{"formula": "Cu (111), bare", "case": "full inhibitor layer of phenol (bound by phenol → C6H5O* + ½ H2), supercell area 1.48 nm², surface density 4.7 molecules per nm²", "xc": "r2SCAN+rVV10", "remark": "the full layer is bonded otherwise than a lone molecule", "mean surface-adsorbate O-Cu bond length [Å]": 2.04, "mean fragment charge (Bader) for the largest adsorbed piece of a molecule [e]": -0.63, "Δμz of the cell relative to the uninhibited surface, with z along the outward normal and positive meaning positive end outward [e Å]": 0.75}